DFT results

Sn2HgO2Cl2 (No. 12) by LDA (remark: doubtful: it relaxed to a cell whose proportions differ from the given one's by over 8%) → elastic Debye temperature 190.4 K
BaPb3Te4 (No. 65) by PBEsol → elastic Debye temperature 171.0 K